Calculated properties

| Formula | Space group | Case | Functional | Result | observed |
|---|---|---|---|---|---|
| ordered W0.125Mo0.875N | P2/m, No. 10 | O atom occupying a N lattice site (site 4 of 4), x_O = 12.5% | DFT-PBE | cell parameter a 4.955 Å; lattice constant b 2.857 Å; unit-cell parameter c 11.54 Å; average nearest-neighbor distance at the 6-coordinate dopant site 2.261 Å; relative variation of the volume per atom 0.865 % | - |
| ordered In0.5Ga0.25Al0.25Sb | P3m1, No. 156 | Pb atom occupying an In lattice site (site 1 of 2), (0001) biaxial strain ε∥ = -2.4% (ordered-cell indexing), 1 of 8 sublattice sites | DFT-PBEsol | cell parameter a 4.356 Å; unit-cell parameter c 15.01 Å; average nearest-neighbor distance at the 4-coordinate dopant site 2.896 Å; relative variation of the volume per atom 0.828 % | - |
| ordered Mg0.5Zn0.5O | P3m1, No. 156 | - | DFT-r2SCAN | cell parameter a 3.259 Å; unit-cell parameter c 15.43 Å | - |
| tetragonal Heusler Rh2FeSb | - | - | DFT-PBE | cell parameter a 4.046 Å; unit-cell parameter c 7.379 Å; crystallographic density Dx 10.54 g/cm^3; avg. NN distance rNN 2.738 Å; min. internuclear distance 2.738 Å | a = 5.75 Å (tetragonally distorted Heusler, axis of the distorted Heusler cell) |
| W3NbSe8 | Pmm2, No. 25 | - | r2SCAN+D3(BJ) | cell parameter a 3.339 Å; lattice constant b 12.94 Å; unit-cell parameter c 5.786 Å | - |
| L1₁-ordered CuPt | - | Zn atom occupying a Pt lattice site, 1 out of 16 | DFT-PBEsol | cell parameter a 2.695 Å; unit-cell parameter c 12.73 Å; average nearest-neighbor distance at the 12-coordinate dopant site 2.648 Å; relative variation of the volume per atom -0.371 % | - |
| BiSnCu2 | P-6m2, No. 187 | - | DFT-PBEsol | cell parameter a 4.235 Å; unit-cell parameter c 5.061 Å | - |
| Al2ZnS4 | I-4, No. 82 | Ge atom occupying an Al lattice site (site 1 of 2), x_Ge = 25% | DFT-r2SCAN | cell parameter a 5.366 Å; unit-cell parameter c 10.39 Å; average nearest-neighbor distance at the 4-coordinate dopant site 2.400 Å; relative variation of the volume per atom 2.720 % | - |
| NbTiHf2N4 | P2/m, No. 10 | Bi atom occupying a Hf lattice site (site 2 of 2), 1 out of 8 | DFT-PBE | cell parameter a 5.458 Å; lattice constant b 3.186 Å; unit-cell parameter c 5.514 Å; average nearest-neighbor distance at the 6-coordinate dopant site 2.350 Å; relative variation of the volume per atom 2.872 % | - |
| Ga2TeSe | P-6m2 | As substituting for Se, 12.5% As | PBE+D3(BJ) | cell parameter a 3.955 Å; unit-cell parameter c 15.82 Å; average nearest-neighbor distance at the 3-coordinate dopant site 2.471 Å; relative variation of the volume per atom -1.648 % | - |
| LaCu2Ge2 | I4/mmm | - | DFT-PBE | cell parameter a 4.236 Å; unit-cell parameter c 10.25 Å; crystallographic density Dx 7.427 g/cm^3; avg. NN distance rNN 2.633 Å; min. internuclear distance 2.477 Å | a = 4.265, c = 10.17 Å (CeAl2Ga2 type) |
| AlInMgO4 | R3m, No. 160 | Zn atom occupying an Al lattice site, 1 out of 4 | DFT-PBEsol | cell parameter a 3.314 Å; unit-cell parameter c 25.08 Å; average nearest-neighbor distance at the 5-coordinate dopant site 1.997 Å; relative variation of the volume per atom 1.412 % | - |